Calculated properties

ScInSb$_{4}$Se$_{8}$Br$_{2}$, 2D sheet by PBEsol => E$_{mix}$ (reference: InSb$_{2}$Se$_{4}$Br and ScSb$_{2}$Se$_{4}$Br sheets of the same type) 8.080 meV per atom